{"formula": "rhombohedral Sn2BiTaO6", "sg": "R3", "case": "Al_Sn (site 2 of 2), 1-in-8 replacement", "xc": "rVV10", "substitution energy [eV]": -0.96}
{"formula": "tetragonal V5Sb4", "sg": "I4/m", "case": "Nb_V (12-fold site), 1-in-15 replacement", "xc": "HSE06", "remark": "doubtful: it includes the strain energy of another functional's geometry", "substitution energy [eV]": -0.14}
{"formula": "trigonal Cd2HgSSe2", "sg": "P3m1", "case": "Te_Se (next to 1 Cd and 3 Hg), 1-in-8 replacement", "xc": "PET-OMat-S (machine-learned potential)", "substitution energy [eV]": 0.28}
{"formula": "cubic HfIrCu4", "sg": "F-43m", "case": "Ta_Hf, 1-in-4 replacement", "xc": "HSE06", "remark": "doubtful: it includes the strain energy of another functional's geometry", "substitution energy [eV]": 0.64}
{"formula": "Y3Pd2", "sg": "R-3", "case": "Sc substituting for Y (10-fold site), 1 in 18", "xc": "SG4", "remark": "doubtful: it includes the strain energy of another functional's geometry", "substitution energy [eV]": 0.05}
{"formula": "Zr2Al3", "sg": "Fdd2", "case": "W substituting for Zr, 1 in 12", "xc": "PBEsol", "substitution energy [eV]": 1.36}
{"formula": "orthorhombic Zr4SiC2", "sg": "Cmcm", "case": "P_C, 1-in-8 replacement", "xc": "r2SCAN+SOC", "remark": "doubtful: it includes the strain energy of another functional's geometry", "substitution energy [eV]": -0.59}
{"formula": "Zn2PBr", "sg": "P-4m2", "case": "S substituting for Br, 1 in 8", "xc": "HSE06", "remark": "doubtful: it includes the strain energy of another functional's geometry", "substitution energy [eV]": 1.24}
{"formula": "trigonal Mo3RuCo2Si3", "sg": "P3m1", "case": "Ni_Si (next to 3 Co, 3 Mo, 1 Ru and 3 Si), 1-in-12 replacement", "xc": "r2SCAN+rVV10", "substitution energy [eV]": 2.06}
{"formula": "Hf4RhCu", "sg": "P4/mmm", "case": "Fe substituting for Cu, 1 in 4", "xc": "MACE-MPA-0 (machine-learned potential)", "substitution energy [eV]": 0.26}
{"formula": "tetragonal TiRh4Zn2Al", "sg": "P4/mmm", "case": "Hf_Ti, 1-in-4 replacement", "xc": "PET-OMat-S (machine-learned potential)", "substitution energy [eV]": -0.24}
{"formula": "Mg2Ir5GaB2", "sg": "P4/mbm", "case": "In substituting for Ga, 1 in 4", "xc": "LDA", "remark": "doubtful: it includes the strain energy of another functional's geometry", "substitution energy [eV]": 1.42}
{"formula": "stannite-type Cu2HgSiTe4", "case": "In_Cu, 1-in-8 replacement", "xc": "r2SCAN", "remark": "doubtful", "substitution energy [eV]": 1.14}
{"formula": "L12-ordered Fe3Pt", "case": "Pd_Pt, 1-in-8 replacement", "xc": "r2SCAN+rVV10", "substitution energy [eV]": 0.66}
{"formula": "K2Pb2O3", "sg": "I213", "case": "Sn substituting for Pb, 1 in 8", "xc": "HSE06", "remark": "doubtful: it includes the strain energy of another functional's geometry", "substitution energy [eV]": -0.70}
{"formula": "orthorhombic La2Ir3CuAl4", "sg": "C222", "case": "Zn_Al (site 2 of 3), 1-in-12 replacement", "xc": "optB88-vdW", "remark": "doubtful: it includes the strain energy of another functional's geometry", "substitution energy [eV]": 0.91}